[r2SCAN] Rb2TiSiO5 in Cm: density = 3.21 g/cm³, cohesive energy = 5.57 eV/atom
[r2SCAN] Ti2MnCu in P4/nmm: density = 6.51 g/cm³, cohesive energy = 4.26 eV/atom, states at Fermi level = 0.40 per eV per atom
[r2SCAN+D4] YGaTe2 in P-3m1: volume = 31.7 Å³/atom
[r2SCAN] stannite copper cobalt tin sulphide: theoretical least direct gap = 0.42 eV
[r2SCAN] MgRu2Si in Fm-3m: magnetic moment = 0.00 μB/atom
[r2SCAN] Pt2SeBr2 in I-4m2: volume = 25.4 Å³/atom
[r2SCAN] Sc3TlC in Pm-3m: volume = 18.7 Å³/atom
[r2SCAN] Th(SO4)2 in I-4m2: shear modulus = 28 GPa, Young's modulus = 77 GPa
[HSE06] Ba2PI2 in C2/m: theoretical band gap = 1.53 eV
[r2SCAN] Y3MgCo4 in Pmm2: theoretical band gap = 0.00 eV
[HSEsol] AgAlGeTe4 in I-4: formation energy = -0.29 eV/atom
[r2SCAN] MnFeSb in F-43m: formation energy = 0.01 eV/atom
[PBE] VIrAl in P63/mmc: volume = 14.1 Å³/atom
[HSE06, on the structure from r2SCAN+rVV10] Zn2BeMoN4 in I-4: electronic permittivity in HSE06 = 6.58
[r2SCAN+rVV10] sodium azide in R-3m: magnetic moment = 0.00 μB/atom
[r2SCAN] Ce2RhIn8 in P4/mmm: density = 8.02 g/cm³, energy above competing phases = -12 meV/atom, cohesive energy = 3.53 eV/atom, states at Fermi level = 0.51 per eV per atom
[r2SCAN] RhPdBi4 in P4/mmm: volume = 24.9 Å³/atom
[r2SCAN+rVV10] Rb2Te2 in Pbam: volume = 38.6 Å³/atom
[r2SCAN] Fe6CoRh in I4/mmm: largest atomic moment = 3.00 μB, magnetisation = 2.34 T, size of the spin polarisation at Fermi level = 25 %, lead of parallel spins over the best other order = 270 meV per magnetic atom
[r2SCAN+rVV10] La2PBr2 in P-3m1: volume = 31.4 Å³/atom
[r2SCAN+U] NaGeVSiO6 in C2: density = 4.03 g/cm³
[r2SCAN+U+rVV10] Cs2MoICl5 in C2: magnetic moment = 0.00 μB/atom
[a test of r2SCAN+U's magnetic order (no splitting calculated)] Fe(OH)Cl in Cc: mean altermagnetic splitting in HSE06 = 0.000 eV
[r2SCAN] GdNiC2 in Cc: volume = 12.4 Å³/atom